Computed values

With optB88-vdW//rev-vdW-DF2, we obtain for Al(N(CH3)2)2Cp adsorbed on Al-terminated RuAl(100) (remark: the same calculation in rev-vdW-DF2 missed its lab check) an energy of formation from gaseous Al(N(CH₃)₂)2Cp of -3.21 eV and a reaction energy to form it from solid aluminum and gaseous CH₄, NH₃ and H₂ of 5.70 eV.

With LAK on r²SCAN geometries, we obtain for SiGe (F-43m) with Bi on 0.926% of the Si sites (2.2×10²⁰ cm⁻³) (ordered alloy, periodic array of neutral dopants, at the undoped r2SCAN lattice, no spin-orbit coupling) (remark: not checked against measurements) a doping-induced valence band edge shift (aligned at the host cores) of -0.008 eV, an unfolded spectral weight of the valence band maximum of 100 %, an atom-projected weight of Bi at the valence band edge EV of 0.7 %, a dopant-induced CB edge shift (host-core reference) of -0.031 eV, a Bloch spectral weight of the CB edge of 95 % and a fraction of the conduction band edge state on bismuth of 2.7 %.

With LAK on r²SCAN geometries, we obtain for a Ga atom (neighbours O at 1.80, 1.83 and 1.84 Å; nearest metal Ga at 3.06 Å; 1.93 Å from the defect) with the most spin in its sphere at an O vacancy (charge +1; the missing O was bonded to 2 Ga and 1 Zn; nearest metals Ga at 1.8 Å, Ga at 1.9 Å, Zn at 2.1 Å, Ga at 3.2 Å and In at 3.5 Å) in amorphous In-Ga-Zn oxide (In:Ga:Zn = 10:1:1) (remark: a learned potential made the glass; it may ionize in a larger cell; this form is never the stable one in HSE06) a local s spin magnetization inside the PAW sphere of 0.037 electrons, a p contribution to the atom's net spin in its projector augmented-wave (PAW) sphere of 0.055 electrons and a spin-up minus spin-down d occupation in the atom's PAW sphere of 0.012 electrons.

Calculations on gaseous SbCl2Br (name: bromodichloroantimony) with B2GP-PLYP-D3(BJ)//ωB97X-D3(BJ) (remark: not checked against measurements) yield a first vertical ionization energy of 10.29 eV, an adiabatic ionization energy (AIE) of 10.05 eV, a vertical electron affinity (VEA) of 0.48 eV, an EA_ad of 1.91 eV and a negative-ion vertical detachment energy of 3.58 eV.

Calculations on the reaction Cu* + I* + pyridine(g) → Cu vacancy + CuI(py)(g) (py = pyridine) at a top Cu atom (originally bonded to 3 I) on (110)-oriented CuI surface (1.52 nm² cell) with RPBE//r²SCAN+rVV10 (remark: not checked against measurements; includes a rearrangement of the surface; the vacancy's form may be peculiar to r2SCAN+rVV10) yield an overall reaction energy per atom removed of 0.15 eV.

With r²SCAN + one-dimensional multiphonon theory with HSE06 coupling, we obtain for interstitial Pt (Ptᵢ) in wurtzite GaN (net spin 1 μB at charge +1 and 0 μB at charge 0) (remark: from an extrapolated curve; such values missed their lab check badly, and real capture can be far faster) a hole capture cross-section σp at 300 K via direct multiphonon emission, defect charge q = 0 before capture of 1.4e-16 cm².

With rev-vdW-DF2//r²SCAN+rVV10, we obtain for the etch step *PtO + *O → PtO2(g) (the Pt is an adatom, and takes O from the terrace) on Pt(111) at a terrace loading of 8.4 O/nm² (1.07 nm² cell) (remark: not checked against measurements; the saddle may be that of another motion) a kinetic barrier of 0.42 eV, a reverse barrier height referenced to the adsorbed products of 1.66 eV and a highest overall barrier between any state and a later state, with the desorption step counted of 1.55 eV.

With HSE, we obtain for F on O's site in amorphous In2O3 (at an O site originally bonded to In at 2.04 Å, In at 2.05 Å, In at 2.10 Å, Fermi level at the conduction band minimum, against ½F2 and ½O2) (remark: a learned potential made the glass; not checked against measurements; one site in one model; may include the glass's own relaxation) a formation energy at charge +1 of -1.30 eV.

With HSE06 on r²SCAN geometries, we obtain for the monoclinic β polymorph of Ga₂O₃ (C2/m) with Ga-site Si doping (site fraction 8.33%, dopant density 3.2×10²¹/cm³) (periodic array of neutral dopants, site beside 4 O, at the undoped r2SCAN lattice, no spin-orbit coupling) (remark: not checked against measurements) an EF relative to the CB edge (undoped host, equal number of excess electrons, jellium countercharge) of 2.039 eV.

With RPBE//r²SCAN+rVV10, we obtain for the removal of one surface atom as HfCl4(g) on initially bare amorphous HfO2, after adsorbing 7.5 HCl per nm² (1.20 nm² cell) (remark: not checked against measurements; a rebuilt layer, which a real surface needn't reach; an upper bound; one patch of a glass that a learned potential made) a lowest-energy removal cost among the sites examined, any ligands taken off the surface of -1.02 eV.

With optB88-vdW//rev-vdW-DF2, we obtain for the reaction Ir(CH₂CHCH₂)(CO)₃* + H* → Ir(CO)₃* + CH₃CHCH₂* on the Ir(211) surface (remark: this method puts whole depositions too far uphill) a ΔE of reaction with adsorbates at infinite separation of -1.72 eV.

With HSE, we obtain for wurtzite-type AlN with boron on 16.7% of the cation sites, segregated to every second (0001) plane (stress-free, Al40B8N48 cell) (remark: the same calculation in r2SCAN+rVV10 missed its lab check) a squared thickness-mode coupling factor k_t² of 6.8 %.